Calculated properties

## amorphous ZnSnO3, reaction Sn-O + H2O → Sn-OH + H-O of one molecule with one Sn-O bond, at one 2.13 Å bond picked as typical, with the attacked Sn bonded to 6 O, and the leaving O to 1 Zn and 2 Sn at angles of 102° and 134° to the bond, in the product
r²SCAN+rVV10 results
remark: a learned potential made the glass; other bonds change too; the molecule falls apart with no barrier; the attacked bond doesn't fully break
interatomic distance from the attacked Sn center to the leaving-group O: 2.38 Å
r(Sn_attacked–O_molecule): 2.01 Å
distance between the attacking molecule's oxygen and the transferring hydrogen: 3.31 Å
r(leaving O···transferred H): 1.00 Å